First-principles data

With HISS, we obtain for a (11$\bar{2}$0)-oriented surface of ZnCd$_3$S$_4$ (R3m, no. 160) (4.0 Å thin film) a calculated VBM–CBM gap of 3.65 eV.